DFT results

silicon-I, W_Si center, charge -1, spin 1/2, about D2d symmetry, nucleus: W with 4 Si at 2.41 Å, part of the defect and with the most spin; DD-PBE0 on HSE06 geometries (remark: transition-metal guests' couplings missed their lab check; much of the isotropic part may be the PAW potential's error; the PAW potential made test molecules' isotropic parts too large; the orbital term is left out, and may be large; the isotropic part lacks core polarization); isotropic ¹⁸³W hyperfine coupling a: -50.7 MHz
monoclinic hafnia (space group P2_1/c), (S_O–W_Hf) defect complex, charge -1, spin 3/2, on the O site with 3 Hf at a mean 2.08 Å, about C1 symmetry, nucleus: W with 5 O at 2.02 to 2.20 Å and 1 S at 2.29 Å, part of the defect and with the most spin; DD-PBE0 on HSE06 geometries (remark: transition-metal guests' couplings missed their lab check; much of the isotropic part may be the PAW potential's error; the PAW potential made test molecules' isotropic parts too large; the orbital term is left out, and may be large; the isotropic part lacks core polarization); isotropic ¹⁸³W hyperfine coupling a: -152 MHz
ordered Hf0.5Zr0.5O2 (space group Pc), (Si_Hf–W_Hf) defect complex, polar orthorhombic phase, Hf and Zr in alternate (001) planes, charge 0, spin 1, about C1 symmetry, nucleus: W with 7 O at 1.97 to 2.37 Å, part of the defect and with the most spin; DD-PBE0 on HSE06 geometries (remark: transition-metal guests' couplings missed their lab check; much of the isotropic part may be the PAW potential's error; the PAW potential made test molecules' isotropic parts too large; the orbital term is left out, and may be large; the isotropic part lacks core polarization); isotropic ¹⁸³W hyperfine coupling a: -189 MHz
corundum (aluminum oxide), W_i center, charge +2, spin 1, about S6 symmetry, nucleus: W with 6 O at 2.08 Å and 2 Al at 2.31 Å, part of the defect and with the most spin; DD-PBE0 on HSE06 geometries (remark: transition-metal guests' couplings missed their lab check; much of the isotropic part may be the PAW potential's error; the PAW potential made test molecules' isotropic parts too large; the orbital term is left out, and may be large; the isotropic part lacks core polarization); isotropic ¹⁸³W hyperfine coupling a: -241 MHz